formula; case; functional; remark; result
a-SiO₂ with CH₃ bonded to surface Si at 4.1 groups/nm²; "C atom (in a molecule with no bond to the surface; bonded to 3 H and N; one of 6 alike) of intact adsorbed HfCp(NMe2)3, adsorbed at an areal density of 0.69/nm²"; PBEsol ΔSCF on r2SCAN+rVV10 geometries; "its lab check passed, but had no case like this; one small patch, and a learned potential made the glass"; E_B(C 1s) (adsorbate-free surface E_vac = 0, calibrated to one experimental line) 289.83 eV
pristine (001) facet of m-HfO₂; C atom (bonded to 2 H, C and S) of intact adsorbed EtSH, adsorbed at an areal density of 0.95/nm²; r2SCAN ΔSCF on r2SCAN+rVV10 geometries; "its lab check passed, but had no case like this; the surface is metastable, as it has a lower form; at best metastable, as a reacted form is lower"; E_B(C 1s) (adsorbate-free surface E_vac = 0, calibrated to one experimental line) 291.00 eV
monoclinic ZrO2(010) between TiN(001) electrodes with 5.5 more O per nm²; "added C atom (bonded to 1 N at 1.34 Å, 2 Ti at 1.94 to 2.11 Å and 1 Zr at 2.38 Å; 0.8 Å outside the electrode's outer plane) at C on O's site (0.8 Å outside the electrode's outer plane) in a stack"; PBEsol ΔSCF on r2SCAN geometries; "atoms' shifts narrowly missed their lab check; one small model of the interface; includes a wider rearrangement of the stack; atoms move off their sites; the oxide's binding energies are probably too high"; C 1s CEBE (zero at E_F, scale calibrated to one measured line) 282.83 eV
clean Ru(0001); "C atom (in CH3; bonded to 3 H, and to 3 Ru of the surface) of reacted ZnMe2 (split into CH3Zn (on Ru) and CH3 (on Ru)), adsorbed at an areal density of 0.99/nm²"; PBEsol ΔSCF on r2SCAN+rVV10 geometries; "its lab check passed, but had no case like this; other products may be lower"; carbon 1s electron binding energy below the Fermi level after calibration against a single experimental peak 284.21 eV
(2×1)-reconstructed Si(100) surface with one Si–OH and one Si–H per dimer, all Si–OH on the same side of the row; "C atom (in C6H10; bonded to 2 H and 2 C; one of 2 alike) of reacted 3-hexyne (inserted into a surface Si-Si bond), adsorbed at an areal density of 0.85/nm²"; r2SCAN ΔSCF on r2SCAN+rVV10 geometries; other products may be lower; E_B(C 1s) (adsorbate-free surface E_vac = 0, calibrated to one experimental line) 289.33 eV
amorphous Al2O3 with 7.2 OH per nm²; "C atom (bonded to 3 H and C; one of 3 alike) of intact adsorbed tBuCOOH, coverage 0.90 per nm²"; PBEsol ΔSCF on r2SCAN+rVV10 geometries; "one small patch, and a learned potential made the glass; the surface is metastable, as it has a lower form"; E_B(C 1s) (adsorbate-free surface E_vac = 0, calibrated to one experimental line) 290.34 eV
clean Ir(111); "C atom (bonded to H and 2 C; one of 4 alike) of intact adsorbed MgCp2, adsorbed at an areal density of 0.98/nm²"; RPBE ΔSCF on r2SCAN+rVV10 geometries; "its lab check passed, but had no case like this; partly dissociated, with a bond stretched by over 18%"; carbon 1s electron binding energy below the Fermi level after calibration against a single experimental peak 283.81 eV
bare CoSi2(111), ending in a Si-Co-Si trilayer; "C atom (bonded to N and 3 C; C-N 1.49 Å, C-C 1.53 Å) of intact adsorbed SiH2(NHtBu)2, coverage 0.91 per nm²"; PBEsol ΔSCF on r2SCAN+rVV10 geometries; "its lab check passed, but had no case like this; at best metastable, as a reacted form is lower; the hole is probably overscreened in this small cell"; carbon 1s electron binding energy below the Fermi level after calibration against a single experimental peak 286.37 eV
gaseous bis(ethylcyclopentadienyl)magnesium (Mg(EtCp)2); "C atom (bonded to H, 2 C and Mg; C-C 1.42 Å, C-Mg 2.32 Å; one of 4 alike), isolated-molecule calculation"; RPBE ΔSCF on r2SCAN+rVV10 geometries; its lab check passed, but lacked some of these elements; "C 1s binding energy (referenced to the vacuum level, calibrated to one measured line) 289.55 eV; C 1s CLS relative to C coordinated to 4 H in an isolated CH₄ molecule -1.29 eV"
clean W(110); "C atom (in CH3; bonded to 3 H, and to 3 W of the surface) of reacted SiMe2(NMe2)2 (split into C5H15N2Si (on W) and CH3 (on W)), adsorbed at an areal density of 0.88/nm²"; PBEsol ΔSCF on r2SCAN+rVV10 geometries; "its lab check passed, but had no case like this; other products may be lower"; carbon 1s electron binding energy below the Fermi level after calibration against a single experimental peak 284.59 eV
bare RuAl(110); "C atom (bonded to O and Cr; one of 2 alike) of intact adsorbed Cr(CO)6, coverage 1.00 per nm²"; PBEsol ΔSCF on r2SCAN+rVV10 geometries; "its lab check passed, but had no case like this; at best metastable, as a reacted form is lower"; carbon 1s electron binding energy below the Fermi level after calibration against a single experimental peak 285.70 eV
clean Mo(110); C atom (bonded to 2 O and C, and to Mo of the surface) of intact adsorbed acetic acid, adsorbed at an areal density of 0.89/nm²; RPBE ΔSCF on r2SCAN+rVV10 geometries; -; carbon 1s electron binding energy below the Fermi level after calibration against a single experimental peak 286.56 eV
TiN(111), with a full layer of O in the places of the next N, and H on one O in three; C atom (bonded to 2 C and O) of intact adsorbed hexafluoroacetylacetone (enol), coverage 1.08 per nm²; RPBE ΔSCF on r2SCAN+rVV10 geometries; "its lab check passed, but had no case like this; an idealized termination; a bond of the surface opens"; carbon 1s electron binding energy below the Fermi level after calibration against a single experimental peak 285.95 eV
β-Si₃N₄(0001) (6.0 NH₂/nm², 6.0 NH/nm²); "C atom (in C10H24MoN3; bonded to 3 H and C; one of 6 alike) of the adsorbed product of the step N-H* + Mo(NtBu)2(NMe2)2 → N-Mo(NtBu)2(NMe2)* + HNMe2, adsorbed at an areal density of 0.67/nm²"; PBEsol ΔSCF on r2SCAN+rVV10 geometries; "its lab check passed, but had no case like this; the product may have lower forms"; E_B(C 1s) (adsorbate-free surface E_vac = 0, calibrated to one experimental line) 289.15 eV
clean Rh(111); "C atom (in CH3Zn; bonded to 3 H and Zn) of reacted ZnMe2 (split into CH3Zn (on Rh) and CH3 (on Rh)), adsorbed at an areal density of 1.01/nm²"; RPBE ΔSCF on r2SCAN+rVV10 geometries; "its lab check passed, but had no case like this; other products may be lower; a charge-transfer final state, so the main line may lie higher"; carbon 1s electron binding energy below the Fermi level after calibration against a single experimental peak 282.94 eV